DFT results

Formula; Symmetry; Method; Volume per atom [Å3/atom]
C15 Laves phase Pt2Ba; -; r2SCAN meta-GGA; 21.2
PbCs2GeI6; Fm-3m; r2SCAN+rVV10; 44.8
ReOsO6; P4/mmm; r2SCAN meta-GGA; 13.1
PdBe5; F-43m; r2SCAN meta-GGA; 8.9
Lu4N2Se3; C2/m; r2SCAN+rVV10; 21.1
IrSrPH; P3m1; r2SCAN+rVV10; 16.8
MnSn3Te4; Pm-3m; r2SCAN+rVV10; 29.9
Al8Os3MoPa2; Cmcm; r2SCAN meta-GGA; 16.8
CaLi2C6P; R3m; r2SCAN+rVV10; 12.1
Cs2SrTa2O7; C2/c; r2SCAN meta-GGA; 19.2
Ti2InN; P63/mmc; r2SCAN+rVV10; 14.2
NaZrMnH6; P63mc; r2SCAN meta-GGA; 7.7
Zn4RbAsP2; P4/mmm; HSE06 hybrid DFT; 21.8
Hg2Pd3S2; R-3m; r2SCAN meta-GGA; 19.4
NdTiTaO6; Pmc21; r2SCAN meta-GGA; 12.3
Ca2Hg3Zn2F10; P-1; r2SCAN meta-GGA; 15.6